* ZrN (zirconium mononitride) (space group Fm-3m), carbon trapped by the nitrogen vacancy, C at a site neighboring 6 Zr: RPBE on rescaled r2SCAN geometries (remark: not checked against measurements) binding energy of interstitial carbon to the vacancy excluding ZPE (positive for attraction) 5.55 eV, C–vacancy binding energy (relative to interstitial C, positive for attraction, with r2SCAN ZPE correction) 5.55 eV
* Ti<sub>2</sub>N (dititanium nitride) (space group P4<sub>2</sub>/mnm), carbon trapped by the titanium vacancy, C adjacent to 6 Ti and 1 N: r²SCAN (remark: not checked against measurements; the lowest interstitial has a host atom off its site, which may take a high barrier to reach; in the undisturbed crystal it would dissolve less, bind to vacancies much more strongly and perhaps move faster) binding energy of interstitial carbon to the vacancy excluding ZPE (positive for attraction) 0.15 eV, E<sub>b</sub> of interstitial C to the vacancy (with ZPE, E<sub>b</sub> > 0 for attraction) 0.15 eV
* RuSi (ruthenium monosilicide) (space group Pm-3m), carbon trapped by the silicon vacancy, C adjacent to 1 Si and 4 Ru: RPBE on rescaled r2SCAN geometries (remark: not checked against measurements) binding energy of interstitial carbon to the vacancy excluding ZPE (positive for attraction) 0.87 eV, C–vacancy binding energy (relative to interstitial C, positive for attraction, with r2SCAN ZPE correction) 0.88 eV
* OsAl (space group Pm-3m), C trapped at a vacancy of Os, C next to 2 Al and 3 Os: r²SCAN (remark: not checked against measurements) binding energy of interstitial carbon to the vacancy excluding ZPE (positive for attraction) 0.27 eV, E<sub>b</sub> of interstitial C to the vacancy (with ZPE, E<sub>b</sub> > 0 for attraction) 0.26 eV